DFT results

* Ca₂CuAu₃Ge₄ (calcium copper gold germanide) (P-4m2, tetragonal): r2SCAN DOS at EF with SOC 0.34 per eV per atom
* Pd₂Pt₈Al intermetallic (Immm, orthorhombic): r2SCAN Pd 4d PDOS at EF (states/eV/Pd atom) 0.82, Pt 5d PDOS at EF (states/eV/Pt atom) 0.83, Al 3p PDOS at EF (states/eV/Al atom) 0.11
* Ti8Al4CO3 (P-3m1): r2SCAN elastic constant C11 289 GPa, elastic constant C12 71.2 GPa, elastic constant C13 108 GPa, elastic constant C33 289 GPa, elastic constant C44 109 GPa, elastic constant C14 7.6 GPa
* MnSc₂HfS₆ (manganese scandium hafnium sulfide) (R3, rhombohedral): r2SCAN band gap pressure coefficient -37.5 meV/GPa, computed ∂Eg/∂(ln V) 3.15 eV, computed direct band gap deformation potential ∂Eg,dir/∂ln V 3.75 eV, logarithmic derivative of the magnetic moment with respect to volume 0.10, bulk modulus 83.9 GPa